Computed values

Within HSE06 hybrid DFT, an O vacancy holding two H (charge +1; as H2; the missing O was bonded to 1 Ga and 2 Zn; nearest metals Ga at 1.8 Å, Zn at 2.6 Å, Zn at 2.8 Å, In at 3.1 Å and Ga at 3.7 Å) in low-density a-InGaZnO4 (ρ = 4.75 g/cm³) (remark: not checked against measurements; a learned potential made the glass; the structure isn't a minimum in HSE06) is found to have an energy relative to the mean of the two neighbouring charge states (positive if this form is never stable) of 0.99 eV.

Within HSE06 hybrid DFT, an O vacancy (charge +1; the missing O was bonded to 2 Ga and 1 Zn; nearest metals Ga at 1.8 Å, Ga at 2.0 Å, Zn at 2.6 Å, Zn at 3.0 Å and Zn at 3.4 Å) in amorphous Ga-Zn oxide (Ga:Zn = 1:5) (remark: not checked against measurements; a learned potential made the glass) is found to have an energy relative to the mean of the two neighbouring charge states (positive if this form is never stable) of 0.51 eV.